DFT results

Q: What does r2SCAN+rVV10 give for LaAsP (P2_1/c, #14)?
A: The ρ_calc is 5.66 g/cm3, the energy relative to the most stable decomposition products is 15 meV atom⁻¹ and the cohesive energy E_c is 4.87 eV atom⁻¹.

Task: estimate the r2SCAN+rVV10 result for SrSn3Te4 (strontium tin telluride) (P4/mmm, #123).
Answer: ρ_calc 5.96 g/cm3, energy relative to the most stable decomposition products 28 meV atom⁻¹ and cohesive energy E_c 3.49 eV atom⁻¹

Task: estimate the r2SCAN+rVV10 result for AgCdGaTe3 (silver cadmium gallium telluride) (Cc, #9).
Answer: ρ_calc 5.89 g/cm3, energy relative to the most stable decomposition products 15 meV atom⁻¹ and cohesive energy E_c 2.86 eV atom⁻¹

Q: What does r2SCAN+rVV10 give for β-CdC2O4?
A: The ρ_calc is 4.16 g/cm3, the energy relative to the most stable decomposition products is 88 meV atom⁻¹ and the cohesive energy E_c is 5.33 eV atom⁻¹.

Task: estimate the rev-vdW-DF2 result for C2F6 (C2/m, #12).
Answer: ρ_calc 2.25 g/cm3 and energy relative to the most stable decomposition products 61 meV atom⁻¹

Q: What does r²SCAN give for Hf2CS MAX phase (P6_3/mmc, #194)?
A: The ρ_calc is 11.22 g/cm3, the energy relative to the most stable decomposition products is -46 meV atom⁻¹, the cohesive energy E_c is 7.36 eV atom⁻¹ and the Fermi-level density of states is 0.14 per eV per atom.

Task: estimate the r²SCAN result for Ti2GeH (I4/mcm).
Answer: ρ_calc 5.63 g/cm3, energy relative to the most stable decomposition products -13 meV atom⁻¹, cohesive energy E_c 4.59 eV atom⁻¹ and Fermi-level density of states 0.45 per eV per atom

Task: estimate the r²SCAN result for NaAlS2 (sodium aluminum sulfide) (I-42d, #122).
Answer: ρ_calc 2.10 g/cm3, energy relative to the most stable decomposition products -56 meV atom⁻¹ and cohesive energy E_c 4.07 eV atom⁻¹

Task: estimate the r²SCAN result for WNi4 intermetallic (I4/m, #87).
Answer: ρ_calc 12.24 g/cm3, energy relative to the most stable decomposition products -7 meV atom⁻¹, cohesive energy E_c 5.38 eV atom⁻¹ and Fermi-level density of states 0.87 per eV per atom

Task: estimate the r²SCAN result for Mo2B3 (molybdenum boride) (P6_3/mmc, #194).
Answer: ρ_calc 7.27 g/cm3, energy relative to the most stable decomposition products 308 meV atom⁻¹, cohesive energy E_c 6.12 eV atom⁻¹ and Fermi-level density of states 0.46 per eV per atom

As measured, CaTe (Fm-3m) has a density of 4.33 g/cm³ (B1) and a cohesive energy of 662 kJ/mol (heats of formation).
Q: What does r²SCAN give for rock-salt CaTe?
A: The ρ_calc is 4.29 g/cm3, the energy relative to the most stable decomposition products is -1006 meV atom⁻¹ and the cohesive energy E_c is 4.10 eV atom⁻¹.

Measurements on YOF (R-3m) find a density of 5.23 g/cm³ (rhombohedral, powder, X-ray density, X-ray diffraction).
Task: estimate the r²SCAN result for rhombohedral YOF.
Answer: ρ_calc 5.23 g/cm3, energy relative to the most stable decomposition products -28 meV atom⁻¹ and cohesive energy E_c 6.82 eV atom⁻¹

Q: What does r²SCAN give for Cd3ZnO4 (Pmn21)?
A: The ρ_calc is 6.45 g/cm3, the energy relative to the most stable decomposition products is 62 meV atom⁻¹ and the cohesive energy E_c is 3.30 eV atom⁻¹.

Q: What does PBEsol give for SrAlO(BO3) (Ccc2, #37)?
A: The ρ_calc is 3.17 g/cm3 and the energy relative to the most stable decomposition products is 22 meV atom⁻¹.

Q: What does rev-vdW-DF2 give for Ho2O2(CN2) (P-3m1)?
A: The ρ_calc is 6.97 g/cm3 and the energy relative to the most stable decomposition products is -63 meV atom⁻¹.

Task: estimate the r²SCAN result for Pt5AlSb (platinum aluminum antimonide) (P4/mmm, #123).
Answer: ρ_calc 15.98 g/cm3, energy relative to the most stable decomposition products -5 meV atom⁻¹, cohesive energy E_c 5.49 eV atom⁻¹ and Fermi-level density of states 0.16 per eV per atom

Task: estimate the r²SCAN result for filled skutterudite SrFe4Sb12 (spin-unpolarized).
Answer: ρ_calc 7.67 g/cm3, cohesive energy E_c 3.06 eV atom⁻¹ and Fermi-level density of states 1.245 per eV per atom

Q: What does r2SCAN+rVV10 give for La3Sb3N (C2/m, #12)?
A: The ρ_calc is 6.49 g/cm3, the energy relative to the most stable decomposition products is 43 meV atom⁻¹, the cohesive energy E_c is 5.02 eV atom⁻¹ and the Fermi-level density of states is 0.29 per eV per atom.

Task: estimate the r²SCAN result for Ag4Se5S (Pmmn).
Answer: ρ_calc 5.98 g/cm3, energy relative to the most stable decomposition products 104 meV atom⁻¹, cohesive energy E_c 2.70 eV atom⁻¹ and Fermi-level density of states 0.64 per eV per atom

Task: estimate the LDA result for NiAuBi2 intermetallic (P-3m1, #164).
Answer: ρ_calc 13.13 g/cm3, energy relative to the most stable decomposition products -3 meV atom⁻¹ and Fermi-level density of states 0.46 per eV per atom

In experiments on SrTiO3 (Pm-3m), the density is 5.12 g/cm³ (293 K).
Task: estimate the r²SCAN result for cubic SrTiO3 (Pm-3m, #221).
Answer: ρ_calc 5.11 g/cm3, energy relative to the most stable decomposition products -46 meV atom⁻¹ and cohesive energy E_c 6.45 eV atom⁻¹

Measurements on SnTaS2 (P63/mmc) find a density of 7.31 g/cm³ (density from cell, neutron powder diffraction).
Q: What does r2SCAN+rVV10 give for SnTaS2 (P63/mmc)?
A: The ρ_calc is 7.29 g/cm3, the energy relative to the most stable decomposition products is -19 meV atom⁻¹, the cohesive energy E_c is 5.46 eV atom⁻¹ and the Fermi-level density of states is 0.24 per eV per atom.

Task: estimate the r²SCAN result for TiGeSi (Fdd2).
Answer: ρ_calc 5.53 g/cm3, energy relative to the most stable decomposition products 97 meV atom⁻¹, cohesive energy E_c 4.84 eV atom⁻¹ and Fermi-level density of states 0.36 per eV per atom

Q: What does r2SCAN+rVV10 give for Na3Se2S (P-62m, #189)?
A: The ρ_calc is 2.96 g/cm3, the energy relative to the most stable decomposition products is 17 meV atom⁻¹ and the cohesive energy E_c is 2.96 eV atom⁻¹.

Task: estimate the r2SCAN+rVV10 result for Ag2HgSnTe3S (Cm, #8).
Answer: ρ_calc 6.42 g/cm3, energy relative to the most stable decomposition products 44 meV atom⁻¹ and cohesive energy E_c 2.79 eV atom⁻¹

Task: estimate the r²SCAN result for Sc5ZrC4 (scandium zirconium carbide) (C2/m, #12).
Answer: ρ_calc 3.85 g/cm3, energy relative to the most stable decomposition products 20 meV atom⁻¹, cohesive energy E_c 6.29 eV atom⁻¹ and Fermi-level density of states 0.21 per eV per atom

Q: What does r²SCAN give for orthorhombic SrNbO3?
A: The ρ_calc is 5.80 g/cm3, the energy relative to the most stable decomposition products is -1 meV atom⁻¹, the cohesive energy E_c is 6.45 eV atom⁻¹ and the Fermi-level density of states is 0.26 per eV per atom.

Task: estimate the r²SCAN result for NbNiAs2 (Pnma).
Answer: ρ_calc 8.11 g/cm3, energy relative to the most stable decomposition products 1 meV atom⁻¹, cohesive energy E_c 4.74 eV atom⁻¹ and Fermi-level density of states 0.38 per eV per atom

Task: estimate the r2SCAN+rVV10 result for Bi3InSe6 (bismuth indium selenide) (P2_1/m, #11).
Answer: ρ_calc 7.10 g/cm3, energy relative to the most stable decomposition products 17 meV atom⁻¹ and cohesive energy E_c 3.13 eV atom⁻¹

Q: What does r2SCAN+rVV10 give for CaHg2Se2S (Cmc2_1, #36)?
A: The ρ_calc is 5.90 g/cm3, the energy relative to the most stable decomposition products is 179 meV atom⁻¹ and the cohesive energy E_c is 2.85 eV atom⁻¹.

Q: What does r²SCAN give for AuZnGa intermetallic (F-43m, #216)?
A: The ρ_calc is 10.01 g/cm3, the energy relative to the most stable decomposition products is -2 meV atom⁻¹, the cohesive energy E_c is 2.77 eV atom⁻¹ and the Fermi-level density of states is 0.32 per eV per atom.

Experiment gives IrSbS (pyrite type, P213) a density of 10.45 g/cm³ (298 K, ordered, X-ray density).
Task: estimate the r²SCAN result for IrSbS (Pca2_1, #29).
Answer: ρ_calc 10.25 g/cm3, energy relative to the most stable decomposition products -108 meV atom⁻¹ and cohesive energy E_c 4.79 eV atom⁻¹